Simulation summary

BEEF-vdW on rev-vdW-DF2 geometries predicts that an ordered monolayer of the sulfonic acid C8H18O3S (R-SO3H → RSO3* + ½ H2, R = octyl) on clean nickel (111) surface (packing density 3.21 molecules/nm², 1 per supercell) (remark: not checked against measurements; uncertain by about 0.2 μB) has a ΔM_spin of the FM slab upon adsorption of 0.2 μB per molecule.
BEEF-vdW on rev-vdW-DF2 geometries predicts that an ordered monolayer of the carboxylic acid C12H22O2 (R-COOH → RCOO* + ½ H2, R = undec-10-enyl) on clean cobalt (0001) surface (packing density 4.76 molecules/nm², 1 per supercell) (remark: not checked against measurements; uncertain by about 0.2 μB) has a ΔM_spin of the FM slab upon adsorption of 0.0 μB per molecule.